DFT results

ordered CdS0.25Se0.75 (Cm) by MACE-MPA-0 (machine-learned potential) → formation energy -0.6 eV per atom
BeO (P42/mnm), +1% biaxial strain in the (001) plane by HSE06@PBE → theoretical smallest direct gap 8.946 eV [expt.: unstrained BeO (P63mc): band gap 10.5 eV (300 K, average over anisotropy)]
BeZn3S4 (P3m1), (11-20) in-plane biaxial strain of -2% by PBEsol+D3 → theoretical smallest direct gap 2.579 eV
BaSrZr2O6 (Fm-3m), with the lattice vectors of BaSrTi2O6 by PW91 → theoretical band gap 3.5 eV